Crystal & Case & Theory & Remark & Initial-state Zn 1s binding energy relative to the average for zinc in the defect-free film [eV] & Initial-state Zn 1s core-level binding energy shift relative to the same atom in the defect-free structure [eV] \\
\hline
amorphous InGaZnO₄ with a low mass density of 5.53 g cm⁻³ & Zn atom (bonded to 3 O; to 4 O without the defect; 2.94 Å from the defect) at interstitial H (charge -1; as a hydroxyl; nearest metals Ga at 2.3 Å, Zn at 2.6 Å, In at 2.8 Å, In at 2.8 Å and Zn at 2.9 Å) & r²SCAN & not checked against measurements; a learned potential made the glass; it may ionize in a larger cell; metals trap two of the electrons, and in HSE06 such forms are almost never as stable as charge +1; includes a lasting rearrangement of the glass; without the cell's charged background, about 0.2 eV higher per unit of positive charge; with the core hole its sign may differ & 0.34 & 0.39 \\